Calculated properties

Compound	Symmetry	System	Functional	Remark	Surface formation energy [J/m^2]
Ti2CoNiSi2(010) slab	Pmc2_1, orthorhombic	6.9 Å thick layer	DFT (PBEsol)	-	2.82
Ca2MgPAs(010) slab	Cmc2_1, orthorhombic	7.9 Å thick layer	r2SCAN meta-GGA	-	0.95
CdSe(100) slab	Pmmn, orthorhombic	10.8 Å thick layer	r2SCAN+SOC	doubtful: it includes the strain energy of another functional's geometry	0.33
MgZrRuRh	F-43m	(110) surface, 6.7 Å film	SevenNet-0 (machine-learned potential)	-	1.76
LuPb2(001) slab	I4/mmm, tetragonal	11.0 Å thick layer	r2SCAN meta-GGA	-	0.36
BaAuZnIn(11-20) slab	R3m, rhombohedral	6.8 Å thick layer	PET-MAD-S 1.6 (machine-learned potential)	-	0.72
Co2AgSn4	R-3m	(10-11) surface, 3.6 Å film	DFT (PBEsol)	-	0.97
V5Cr4(110) slab	I4/mmm, tetragonal	18.4 Å thick layer	HSEsol	doubtful: it includes the strain energy of another functional's geometry	3.30
BaAgBi(100) slab	P4/nmm, tetragonal	7.5 Å thick layer	r2SCAN+D3(BJ)-ATM	-	0.67
TaZn8	I4/mmm	(100) surface, 12.3 Å film	DFT (PBEsol)	-	1.00
RhPt2Pd8(001) slab	C2/m, monoclinic	5.9 Å thick layer	r2SCAN+SOC	doubtful: it includes the strain energy of another functional's geometry	2.01
Pd3Te(110) slab	I-4, tetragonal	14.4 Å thick layer	r2SCAN-L	doubtful: it includes the strain energy of another functional's geometry	0.54
anti-K2NiF4-type K4OBr2(100) slab	-	12.8 Å thick layer	PBEsol+D3	doubtful: it includes the strain energy of another functional's geometry	0.37
Co4Ni3	P63/m	(0001) surface, 9.9 Å film	HSE06 hybrid DFT	doubtful: it includes the strain energy of another functional's geometry	1.56
Nb3Cr(110) slab	Fm-3m, cubic	4.5 Å thick layer	SOGGA	-	2.55
UBN	Cmcm	(100) surface, 3.5 Å film	PET-MAD-S 1.6 (machine-learned potential)	-	2.39
ZrTi3N4	I4/mmm	(100) surface, 8.6 Å film	r2SCAN meta-GGA	-	1.45
Mn2FeGa(110) slab	Fm-3m, cubic	4.1 Å thick layer	DFT-LDA	doubtful: it includes the strain energy of another functional's geometry	2.41
Cu2SnTe3(010) slab	Imm2, orthorhombic	6.4 Å thick layer	DFT (PBEsol)	-	0.36
CsLiZrF6(11-20) slab	P312, trigonal	5.5 Å thick layer	BEEF-vdW	doubtful: it includes the strain energy of another functional's geometry	0.23
V4N3	I4/mmm	(100) surface, 10.1 Å film	HISS	doubtful: it includes the strain energy of another functional's geometry	1.48
ScHfSn(100) slab	P4/nmm, tetragonal	6.3 Å thick layer	DFT (PBEsol)	-	1.72
ordered W0.4Mo0.6(110) slab	I4/mmm, tetragonal	8.9 Å thick layer	r2SCAN meta-GGA	-	3.25
Pd6Sb2P(10-10) slab	P-62m, hexagonal	12.0 Å thick layer	PET-MAD-S 1.6 (machine-learned potential)	-	0.89
FeCo7	P-6m2	(11-20) surface, 3.7 Å film	r2SCAN meta-GGA	doubtful: the cells may differ in a second way, such as a distortion that only some of them made, so their differences needn't come from the stated change	2.47
Ag8Ge(100) slab	I4/mmm, tetragonal	12.9 Å thick layer	r2SCAN meta-GGA	-	1.01
YScAs(100) slab	P4/nmm, tetragonal	6.1 Å thick layer	MACE-MPA-0 (machine-learned potential)	-	1.02
SrTiO3	P21/m	(010) surface, 5.8 Å film	WC	doubtful: it includes the strain energy of another functional's geometry	0.94
Hf2Au3(100) slab	P4/nmm, tetragonal	7.0 Å thick layer	PET-OMat-S (machine-learned potential)	-	1.81
Hf3Si2(101) slab	P4/mbm, tetragonal	6.4 Å thick layer	CHGNet 0.3.0 (machine-learned potential)	-	1.63
Ag7Al3	P-1	(100) surface, 7.8 Å film	N12	doubtful: it includes the strain energy of another functional's geometry	1.12
OsGa2(001) slab	Fddd, orthorhombic	4.3 Å thick layer	HISS	doubtful: it includes the strain energy of another functional's geometry	2.19